DFT results

formula	case	method	remark	quadrupole coupling C_Q of ¹⁷O [MHz]
amorphous InGaZnO4 (cooled at 3 K/ps)	O atom (bonded to 1 In and 2 Ga; 3.15 Å from the defect) at an O vacancy (charge 0; the missing O was bonded to 1 In and 2 Ga; nearest metals Ga at 1.5 Å, Ga at 1.7 Å, In at 2.4 Å, In at 3.2 Å and Ga at 3.6 Å)	HSE06 on r²SCAN geometries	such values missed their lab check; a learned potential made the glass	6.37